## BCl12Sc7 [No. 148], Ti_Sc (next to 6 Cl), 1 in 14
r²SCAN results
remark: doubtful
highest spin magnetic moment among all atomic sites: 1.685 μB

## US2O9 [P-1], N substituting for O (site 2 of 9), 2.78% N
PBEsol results
remark: doubtful: the result may have an error that comes from the set-up or the analysis
highest spin magnetic moment among all atomic sites: 0.393 μB

## Y2MnSe4 [Fd-3m]
HSE06 results
highest spin magnetic moment among all atomic sites: 4.480 μB

## CaMn2As2 [P-3m1], Se substituting for As, 1 in 12
r²SCAN results
remark: doubtful
highest spin magnetic moment among all atomic sites: 4.232 μB

## CoRhF6 [R-3], (11-20) surface, 12.4 Å film
r2SCAN+rVV10 results
highest spin magnetic moment among all atomic sites: 3.030 μB

## Ag2Cr3TaS8 [R-3m]
HISS results
highest spin magnetic moment among all atomic sites: 2.975 μB

## Ti6WO12 [R-3], (11-20) surface, 9.0 Å film
HSE12 results
highest spin magnetic moment among all atomic sites: 0.755 μB

## Hf2VS6 [R-3]
HSE06+D3(BJ) results
highest spin magnetic moment among all atomic sites: 1.100 μB

## CuMg2O6Te [No. 1], V_Mg⁰ (6-fold site), 30-atom cell
TASK results
highest spin magnetic moment among all atomic sites: 0.843 μB

## AtOTl3 [No. 194], H_i⁰, 30-atom cell
r²SCAN results
remark: doubtful
highest spin magnetic moment among all atomic sites: 0.550 μB

## FeIK2O6 [No. 225]
r2SCAN+rVV10 results
remark: not the ground state
highest spin magnetic moment among all atomic sites: 4.041 μB

## ErKTe2 [No. 166], (11-20)-oriented surface, 4.4 Å film
HSE06 results
highest spin magnetic moment among all atomic sites: 2.980 μB

## Rb2CrH5 [P4/mmm]
WC results
remark: not the ground state
highest spin magnetic moment among all atomic sites: 2.698 μB

## AuClRb2 [No. 166], S_Cl, 1 in 7
EV93 results
remark: doubtful: differences from other cells or methods may come from unequal k-meshes, smearings or other settings
highest spin magnetic moment among all atomic sites: 0.496 μB

## GdSeO3Cl [Pnma]
r²SCAN results
highest spin magnetic moment among all atomic sites: 6.914 μB

## CaFeLaO6Sn [No. 7]
N12 results
remark: not the ground state
highest spin magnetic moment among all atomic sites: 3.866 μB

## scheelite O4SrW [No. 88], Lu_Sr, 10% Lu
r²SCAN results
remark: doubtful: differences from other cells or methods may come from unequal k-meshes, smearings or other settings
highest spin magnetic moment among all atomic sites: 0.086 μB

## CoMnO4 [No. 12]
HSE06+D3(BJ) results
highest spin magnetic moment among all atomic sites: 2.803 μB

## O4TiV [No. 29]
HISS results
highest spin magnetic moment among all atomic sites: 0.837 μB

## PtSe6SnV [No. 8], 2D sheet, 2 layers
HSEsol results
remark: doubtful: the run may have ended in a false, metastable or unconverged electronic or spin state
highest spin magnetic moment among all atomic sites: 1.732 μB

## MoS10Ta4 [No. 160], vanadium on the Ta site (site 4 of 4), 8.33% V
HSE06+D3(BJ) results
highest spin magnetic moment among all atomic sites: 1.732 μB

## TlMnVBr6 [P312]
HSE06 results
highest spin magnetic moment among all atomic sites: 4.556 μB

## Br6Li2MnTl [No. 2], (100)-oriented surface, 15.6 Å film
HSE06 results
highest spin magnetic moment among all atomic sites: 4.065 μB

## InGaAl4P6 [P3m1], neutral In-on-P antisite (site 5 of 6), 36-atom cell
TASK results
highest spin magnetic moment among all atomic sites: 0.415 μB